First-principles data

At the r2SCAN level, ZrLi11As5 (#8) shows a high-frequency dielectric constant ε∞ of 7.68, a frequency of the lowest-lying optic mode at the zone centre of 52 cm^-1, a highest zone-centre phonon wavenumber with the longitudinal-optical (LO) correction of 480 cm^-1 and a mean wavenumber of the polar vibrational modes of 67 cm^-1.

According to PBE0, MoSc2O6 (#150) has a high-frequency dielectric constant ε∞ of 4.78, a frequency of the lowest-lying optic mode at the zone centre of -19 cm^-1 and a highest zone-centre phonon wavenumber with the longitudinal-optical (LO) correction of 845 cm^-1.

According to HSE06, Nb2Mg4O9 (#14) has a high-frequency dielectric constant ε∞ of 3.97, a frequency of the lowest-lying optic mode at the zone centre of -77 cm^-1 and a highest zone-centre phonon wavenumber with the longitudinal-optical (LO) correction of 852 cm^-1.

According to HSE06, on the structure from r²SCAN+U, K3V3O8 (P-3m1) has a high-frequency dielectric constant ε∞ of 3.58.

At the r2SCAN level, MgHg3Te4 (P-43m) shows a high-frequency dielectric constant ε∞ of 10.70.

According to HSEsol, sulvanite Cu3NbSe4 (P-43m) has a high-frequency dielectric constant ε∞ of 6.24, a frequency of the lowest-lying optic mode at the zone centre of 75 cm^-1 and a highest zone-centre phonon wavenumber with the longitudinal-optical (LO) correction of 334 cm^-1.

At the HSE06, on the structure from r²SCAN+U level, alpha-MnMoO4 (C2/m) shows a high-frequency dielectric constant ε∞ of 3.65.

At the r²SCANh level, HgSO4 (#31) shows a high-frequency dielectric constant ε∞ of 3.36, a frequency of the lowest-lying optic mode at the zone centre of 42 cm^-1 and a highest zone-centre phonon wavenumber with the longitudinal-optical (LO) correction of 1218 cm^-1.

According to PBE0, HfZnO3 (#148) has a high-frequency dielectric constant ε∞ of 4.04, a frequency of the lowest-lying optic mode at the zone centre of 108 cm^-1 and a highest zone-centre phonon wavenumber with the longitudinal-optical (LO) correction of 681 cm^-1.

At the HSE06 level, Nd2O2Te (#139) shows a high-frequency dielectric constant ε∞ of 6.06, a frequency of the lowest-lying optic mode at the zone centre of 66 cm^-1 and a highest zone-centre phonon wavenumber with the longitudinal-optical (LO) correction of 545 cm^-1.

According to r²SCAN0, HfK2F6 (#15) has a high-frequency dielectric constant ε∞ of 2.11, a frequency of the lowest-lying optic mode at the zone centre of 56 cm^-1 and a highest zone-centre phonon wavenumber with the longitudinal-optical (LO) correction of 563 cm^-1.

At the r²SCANh level, hexagonal Be3N2 shows a high-frequency dielectric constant ε∞ of 4.40, a frequency of the lowest-lying optic mode at the zone centre of 251 cm^-1 and a highest zone-centre phonon wavenumber with the longitudinal-optical (LO) correction of 1161 cm^-1.